1. Cr5S8 in C2/m, No. 12, (11-1) face, terminated by S over S and Cr: DFT (r2SCAN) tensile surface stress averaged over directions 0.9 N/m
2. GdAg2Si2 in I4/mmm, (001) surface, ending in half a plane of Ag over Si: DFT (r2SCAN) tensile surface stress averaged over directions 0.1 N/m
3. Ti2NiP5 in Pnma, No. 62, (100) face, terminated by P over P: DFT (r2SCAN) tensile surface stress averaged over directions 1.0 N/m
4. KYbS2 in R-3m, No. 166, (10-14) face, terminated by S over KYb: DFT (r2SCAN) tensile surface stress averaged over directions 0.7 N/m
5. Ca2AgSi3 in Fmmm, No. 69, (010) face, terminated by a half-occupied layer of Ca over AgSi3: DFT (r2SCAN) tensile surface stress averaged over directions -0.7 N/m
6. Nb5Si3 in P63/mcm, No. 193, (0001) face, terminated by a half-occupied layer of Nb over Nb3Si3: DFT (r2SCAN) tensile surface stress averaged over directions 1.9 N/m
7. β-MgMoO4, (010) face, terminated by 2 O (out of 6 O) over Mg, a half-occupied layer of Mo, 4 O (out of 6 O) and Mg2Mo2O4: DFT (r2SCAN) tensile surface stress averaged over directions 0.6 N/m
8. La3P2Te in P-3m1, No. 164, (10-10) face, terminated by La (out of LaP) over P (out of LaP) and LaTe: r2SCAN+rVV10 tensile surface stress averaged over directions 0.4 N/m
9. YPtAs in P63/mmc, No. 194, (0001) face, terminated by a half-occupied layer of Y over Pt: DFT (r2SCAN) tensile surface stress averaged over directions -0.5 N/m
10. Ni2Pd5 in I4/mmm, No. 139, (101) face, terminated by a half-occupied layer of Pd over Pd and Ni: DFT (r2SCAN) tensile surface stress averaged over directions 0.9 N/m
11. SrZn2P2 in P-3m1, No. 164, (10-12) face, terminated by P over Zn: DFT (r2SCAN) tensile surface stress averaged over directions 0.3 N/m
12. NiAs-type PtSb, (10-10) face, terminated by Sb over 2 Pt: DFT (r2SCAN) tensile surface stress averaged over directions 0.9 N/m
13. Ba5As4 in Cmce, No. 64, (001) face, terminated by 2 Ba over As: r2SCAN+rVV10 tensile surface stress averaged over directions 0.2 N/m
14. RhGe in Pnma, (001) surface, ending in Ge over Rh: DFT (r2SCAN) tensile surface stress averaged over directions -0.6 N/m
15. PtB in P-3m1, No. 164, (10-10) face, terminated by PtB over PtB: DFT (r2SCAN) tensile surface stress averaged over directions 0.7 N/m
16. SrIr4B4 in P42/n, No. 86, (130) face, terminated by B over B and Ir: DFT (r2SCAN) tensile surface stress averaged over directions 1.2 N/m